{"compound": "monoclinic TaHf2S4Se2", "space_group": "C2/m", "system": "atomically thin sheet, 2L", "method": "LDA", "DOS within ~0.2 eV of E_F [states/eV per atom]": 0.345}
{"compound": "monoclinic SnSi2Se6", "space_group": "C2/c", "method": "HSE06", "calculated band-gap energy [eV]": 2.2}
{"compound": "GaO", "space_group": "Immm", "method": "PBEsol", "mean atomic volume [Å³ per atom]": 13}
{"compound": "MoN", "space_group": "P31c", "system": "Pt substituting for Mo (site 1 of 2), 1 in 24", "method": "PBEsol", "DOS within ~0.4 eV of E_F [states/eV per atom]": 0.409}
{"compound": "MgTi3O6", "space_group": "R-3", "system": "(11-20) surface, 7.7 Å film", "method": "r²SCAN", "EA [eV]": 3.8}
{"compound": "trigonal AlAsSiS", "space_group": "P3m1", "system": "atomically thin sheet, 3L", "method": "HSE06+D3", "mean nearest-neighbour (NN) spacing [Å]": 2.341, "out-of-plane distance between the outermost atoms [Å]": 20.62, "average layer-to-layer distance [Å]": 8.054}
{"compound": "orthorhombic YK3B2O6", "space_group": "Pnnm", "system": "S_O center (site 2 of 2), 1 of 24 replaced", "method": "DD-RSH-CAM", "calculated widest band gap in the vicinity of the Fermi level [eV]": 6.568, "calculated HOMO-LUMO energy gap ΔE_HL [eV]": 6.568}
{"compound": "monoclinic InSc3Y2N6", "space_group": "C2", "method": "LDA", "calculated widest band gap in the vicinity of the Fermi level [eV]": 0.653, "calculated HOMO-LUMO energy gap ΔE_HL [eV]": 0.653}
{"compound": "orthorhombic Pd2B", "space_group": "Pnnm", "system": "Ge_Pd center, 1 of 16 replaced", "method": "r²SCAN", "unit cell dimension a [Å]": 4.645, "lattice parameter b [Å]": 5.220, "lattice parameter c [Å]": 3.178, "average distance from the impurity site to the 3 nearest atoms [Å]": 2.204, "relative change in volume per atom [%]": 1.200}
{"compound": "orthorhombic Ga2Fe3SiGe3", "space_group": "Cmcm", "method": "SevenNet-0 (machine-learned potential)", "E_f [eV atom⁻¹]": -0.2}
{"compound": "orthorhombic Au4InTlK2I8", "space_group": "P222", "method": "WC", "remark": "doubtful", "CBM effective mass [mₑ]": 0.62}
{"compound": "RuFeTe4", "space_group": "P2/m", "system": "S substituting for Te (3-fold site), 1 in 16", "method": "MACE-MPA-0 (machine-learned potential)", "substitution energy E_sub [eV]": 0.4}